DFT results

| formula | case | theory | remark | std. dev. of formation energy over sites, q = +1 [eV] |
|---|---|---|---|---|
| interstitial H in amorphous In-Zn oxide (In:Zn = 1:3) | Fermi level at the conduction band minimum, against ½H2 | HSE06 | a learned potential made the glass; not checked against measurements | 0.19 |